DFT results

Compound	Space group	System	Theory	Volume [A^3/atom]
Ba6MoWO12	R-3	-1% biaxial strain in the (10-10) plane	r²SCAN	18
Mn4Ru8SbAs3	Pm-3m, #221	-	GGA-PBEsol	14